Computed values

Within HISS, the (101) facet of Nb4CrSi3 (niobium chromium silicide) (space group I4/mcm) (4.4 Å thick layer) is found to have a work function φ of 4.2 eV.
Within r2SCAN+D3(BJ)-ATM, Al substituting for In (site 6 of 6) in ZnIn6GeN8 (space group Pm) (1 in 12) is found to have a ΔE_sub of -2.8 eV.
Within r2SCAN+SOC, CuGe2As3 (100) (space group Imm2) (7.9 Å thick layer) is found to have a work function φ of 4.9 eV.
Within evGW0@PBEsol, CdIn4P4S (space group R3m) is found to have a calculated maximum bandgap in the neighbourhood of the Fermi energy of 1.118 eV and a calculated HOMO-LUMO gap of 1.118 eV.
LaCoPoO6 (space group P312) was studied in vdW-DF2 (remark: doubtful), where its mh* (harmonic average over directions) equals 2.719 m₀.
intermetallic Y3NbRu4 (space group P4/mmm) was studied in BEEF-vdW, where its near-Fermi-level density of states (DOS, window half-width ≈ 0.4 eV) equals 0.567 states/eV per atom.
Within hybrid DFT (HSE06), Te substituting for Bi in InBi (space group P4/nmm) (1 in 16) (remark: doubtful: it relaxed to a cell whose proportions differ from the given one's by over 8%) is found to have a near-Fermi-level density of states (DOS, window half-width ≈ 0.4 eV) of 0.240 states/eV per atom.
Within DFT-LDA, the (110) surface of RuNi2Cu (space group P4/mmm) (5.4 Å film) is found to have a near-Fermi-level density of states (DOS, window half-width ≈ 0.2 eV) of 1.291 states/eV per atom.
FrCs2NbO4 (space group I-42m) was studied in DFT (PBEsol), where its maximum zone-centre vibrational frequency of the computational cell equals 794.3 cm-1.
LaTlSeTe (11-20) (space group R3m) (8.9 Å thick layer) was studied in HSE12s+SOC, where its calculated Eg equals 2.0 eV.
Within DFT (r2SCAN), the neutral point defect Pd_Mo in PdMoP2 (palladium molybdenum phosphide) (space group P6_3/mmc) (32 atoms per supercell) is found to have a near-Fermi-level density of states (DOS, window half-width ≈ 0.4 eV) of 0.369 states/eV per atom.
An atomically thin sheet of tin sesquiselenide (space group R-3m) (layer number N = 1) was studied in r2SCAN+D3(BJ), where its energy of cleavage equals 0.3 J/m^2.